Computed values

Task: estimate the optB88-vdW//rev-vdW-DF2 result for the reaction CH3O* → CH3* + O* on Al-terminated Al3Ta(110) (remark: the same calculation in rev-vdW-DF2 missed its lab check; a structure isn't fully relaxed).
Answer: E_a from the adsorbed reactant 1.45 eV

Q: What does a collision-limit estimate on r2SCAN-D4//PBE0-D3(BJ) give for the gas-phase reaction Ti(NMe2)4 → Ti(NMe2)3 + NMe2 (remark: not checked against measurements)?
A: The log10(k∞,max/s⁻¹) at 200 °C is -15.9, the log10(k∞,max/s⁻¹) at 300 °C is -9.7 and the log10(k∞,max/s⁻¹) at 400 °C is -5.3.

Task: estimate the PBEsol ΔSCF on HSE06 geometries result for a Si atom (bonded to 3 O at 1.61 to 1.62 Å and 1 N at 1.69 Å; bonded to the added N; 5.2 Å into the amorphous SiO2 from the interface) at an O vacancy with added NH (charge 0; 6.3 Å into the amorphous SiO2 from the interface) in a stack of a-SiO2/a-InGaZnO4 stack (model 2) (remark: atoms' shifts narrowly missed their lab check; one small model of the interface; the frozen core made Si's shifts 12% too large in test molecules).
Answer: Si 2p binding energy shift with respect to the same atom without the defect -0.39 eV, Si 2p chemical shift due to initial-state effects, relative to the same atom in the defect-free system -0.29 eV and final-state contribution to the Si 2p core-level shift relative to the same atom without the defect -0.10 eV

Task: estimate the PBEsol on r2SCAN geometries result for an extra Zn atom in amorphous MgAl2O4 (charge +2, Fermi level at mid-gap, mean over cells' lowest sites) (remark: not checked against measurements; a learned potential made the glass).
Answer: insertion energy relative to bulk Zn 0.32 eV and solution energy relative to a free zinc atom -1.26 eV

Q: What does PBEsol give for the band of the antisymmetric Si-H stretch of SiH2 bonded to Ge and Si (one mode per cell) at the reacting site after the step Si2H6(g) → Si2H5* + H* (at neighbouring atoms of two dimers in one row (bare Ge and bare Ge)) on clean (2 × 1) Ge(001) surface (2.6 nm² supercell) (remark: the product may have lower forms)?
A: The ω_harm is 2140 cm⁻¹.

Q: What does harmonic transition-state theory on optB88-vdW//rev-vdW-DF2 give for the reaction Ru(MeCp)* → Ru* + (MeCp)* on Ru(0001) (remark: the same calculation in rev-vdW-DF2 missed its lab check on barriers; DFT didn't follow the whole path)?
A: The log₁₀ of the forward rate constant k_f (s⁻¹) at 200 °C is 3.5, the log₁₀ of the forward rate constant k_f (s⁻¹) at 300 °C is 4.9, the log₁₀ of the forward rate constant k_f (s⁻¹) at 400 °C is 5.9 and the log10 of the reverse rate constant in s⁻¹ at 300 °C, per site at unit coverages is 6.4.

Q: What does r2SCAN+rVV10 give for 1,2,4-triazole adsorbed on bare α-MoO3(010) (coverage 0.77 per nm², intact)?
A: The E_slab+ads − E_slab − E_ads,free is -0.39 eV.

Q: What does RPBE on r2SCAN geometries give for substitutional Mo on the Ti site in amorphous TiSi (site average) (remark: not checked against measurements; a learned potential made the glass)?
A: The E_f of the substitutional defect relative to bulk Mo and bulk Ti is 0.72 eV.

Q: What does ωB97M-V/SMD//B3LYP-D4 give for the wet chemical oxidation of the Si-Si bond in silicon (cluster model Si(SiH3)2(OH)-SiH3) by aqueous HO2⁻ (1 further explicit water, etchant at 1 mol/L, multistep oxidation) (remark: this method missed its lab check; with so few waters the separated reactants lie too high, so the etchant seems too reactive)?
A: The largest free energy barrier at 25 °C measured from the reactants or any preceding minimum is 23.8 kJ/mol and the log₁₀(k_TST/s⁻¹) per bond (25 °C, [etchant] = 1 M) is 8.6.

Task: estimate the LDA result for monoclinic Hf0.5Zr0.5O2 (P21/c) alloyed with Sn at 6.25% of the metal sites (in-plane lattice fixed to the polar phase's (111) plane at 0% biaxial strain, most stable orientation of this phase, one Hf15Zr15Sn2O64 special quasirandom structure) (remark: not checked against measurements; the monoclinic phase is strongly distorted).
Answer: shortest cell edge in the pseudocubic setting 5.025 Å, intermediate-length cell edge in the pseudocubic setting 5.137 Å and longest pseudocubic lattice parameter 5.343 Å

Q: What does HISS give for Sc on Si's site in diamond cubic Si [Fd-3m] (net spin 0 μB at charge +1 and 1 μB at charge 0, in a metastable form at charge 0) (remark: it has rearranged away from the named sites)?
A: The configuration coordinate displacement ΔQ for the +1/0 transition is 1.08 amu^½ Å and the max. atomic displacement, +1/0 is 0.10 Å.

Task: estimate the RPBE at r2SCAN's lattice result for a native C interstitial adjacent to a C-on-Si antisite defect in 4H-SiC (4H polytype, charge +2, Cs symmetry, local vibrational mode: the 2nd highest of 5).
Answer: harmonic vibrational wavenumber 1171 cm⁻¹

Task: estimate the r2SCAN on HSE06 geometries result for P incorporated on the Si sublattice adjacent to N incorporated on the O sublattice in low quartz (SiO2) (charge +1, spin 1/2, about C1 symmetry, nucleus: O with 1 P at 1.53 Å and 1 Si at 1.67 Å, 2.52 Å from the atom with the most spin) (remark: in a test radical the isotropic part was over 25% off the all-electron value).
Answer: a_iso(¹⁷O) -18.1 MHz and oxygen-17 anisotropic hyperfine constant b, defined by A∥ = a + 2b -8.81 MHz

Q: What does ωB97M-V//ωB97X-D3(BJ) give for gaseous CBr3I (name: tribromoiodomethane) (remark: not checked against measurements)?
A: The VEA is 0.90 eV, the adiabatic electron affinity (EA_a) is 1.81 eV and the VDE of the anion is 2.82 eV.

Q: What does transition-state theory on rev-vdW-DF2//r2SCAN+rVV10 give for the reaction [C2H3O2]* + WF6 → F* + [C2H3O2]WF5* at a full inhibitor layer of acetic acid (bound by AcOH → C2H3O2* + ½ H2; 5.6 per nm²), less one molecule per cell, on pristine TiN(100) (surface cell area 1.78 nm², p = 10 Pa) (remark: not checked against measurements; from a constrained structure, not a true saddle; other bonds change too; the product can fall back, so it assumes a further step that takes 1 s; with estimated vibrations)?
A: The log10(r_net / s⁻¹) per site at 250 °C, competing reactions neglected is -13.2, the log10(r_net / s⁻¹) per site at 400 °C, competing reactions neglected is -10.6 and the log10(r_net / s⁻¹) per site at 550 °C, competing reactions neglected is -11.0.

Q: What does r2SCAN give for Fd-3m Si_(1−x)In_x with x = 0.463% (2.3×10²⁰ substitutional In atoms per cm³) (neutral dopants in a periodic supercell, undoped r2SCAN lattice parameters, without SOC) (remark: not checked against measurements)?
A: The E_VBM − E_F of the pure host at equal hole concentration with a homogeneous compensating background charge is 0.118 eV.

Task: estimate the r2SCAN+rVV10 result for a freestanding (111) membrane of 2 cation layers taken from the rhombohedral R3 polymorph of HfO2 (indices referred to a 5.1 × 5.1 × 5.1 Å cell, clean surfaces, faces labeled by the as-cut polarization) (remark: this method missed its lab check; the film left that phase as it relaxed, and what it became depends on the search).
Answer: (d_1,2 − d_bulk)/d_bulk for cation planes numbered from the +P face -6.3 %

Task: estimate the PBE0-D3(BJ)//ωB97X-D3(BJ) result for gaseous ZnMe(NMe2) (name: (dimethylamido)(methyl)zinc) (remark: not checked against measurements; the ion is at best metastable).
Answer: adiabatic electron affinity (EA_a) -0.23 eV and VDE of the anion 0.64 eV

Task: estimate the transition-state theory on HSE06-D3(BJ)//r2SCAN+rVV10 result for the reaction N-H* + Hf(NMe2)4 → N-Hf(NMe2)3* + HNMe2 (Hf(NMe2)4 = tetrakis(dimethylamido)hafnium) at a full inhibitor layer of hexafluoroacetylacetone (enol) (bound by Hhfac + NH2* → C5HO2F6* + NH3; 1.7 per nm²) on a-Si3N4 surface bearing 4.3 NH2 groups and 4.3 NH groups per nm² (surface cell area 1.16 nm², p = 10 Pa) (remark: not checked against measurements; its edge-sharing tetrahedra may be unusually reactive; one patch of a glass that a learned potential made; the slab has a lower form; with estimated vibrations).
Answer: k_B T² d ln k/dT for the reaction from the adsorbed state at 250 °C 2.12 eV, log10 of the rate constant from the adsorbed state in s⁻¹ at 250 °C -11.9 and log10 of the fraction of impinging molecules that react at 250 °C -26.4

Q: What does LC-ωPBE give for a silicon dangling bond back-bonded to three nitrogen atoms near the interface of Si3N4 on polar GaN faces (5.1 Å into the amorphous Si3N4 from interface 2, the N face, (000-1), of GaN against Si3N4, total charge 0, reaction: Si• + HF → Si-F + H) (remark: one path at one site in one model; the start was held apart, and is no minimum; the path dips below its start; not checked against measurements)?
A: The ΔE = E_final − E_initial is -0.38 eV.

Task: estimate the HSE06 result for Zr-substituted HfO2 with the tetragonal P42/nmc structure and an Zr cation fraction of 25% (zero stress, one Hf24Zr8O64 special quasirandom structure (SQS)).
Answer: shortest cell edge in the pseudocubic setting 5.062 Å, intermediate-length cell edge in the pseudocubic setting 5.062 Å and longest pseudocubic lattice parameter 5.190 Å

Task: estimate the DD-r2SCAN result for Ag incorporated on the Zr sublattice in m-ZrO2 (charge-state-specific ground-state geometry) (remark: the supercell may bias an open shell's anisotropy; not checked against measurements).
Answer: change in formation energy per unit tensile biaxial strain in the (001) plane for charge state -2 with the Fermi level at the valence band maximum -221 meV/% and strain derivative of the defect formation energy under uniaxial tension along [100], charge state -2, Fermi level at the VBM -84 meV/%

Q: What does ωB97M-V//ωB97X-D3(BJ) give for the gas-phase dissociation GaH2(OMe)⁻ → GaH2 + OCH3⁻ (remark: not checked against measurements)?
A: The D(0 K) is 2.70 eV.

Q: What does r2SCAN+rVV10 give for a free-standing wurtzite (P6_3mc) AlN(11-20) slab with 3 cation layers (clean slab) (remark: not checked against measurements; the k-mesh can miss a band edge)?
A: The bulk-referenced electron affinity (average of the two surfaces) is 1.06 eV.